Ga2AlAs3 (gallium aluminum arsenide) (space group Cm) by r2SCAN → lattice constant a 6.943 Å, lattice constant b 12.03 Å, lattice constant c 4.014 Å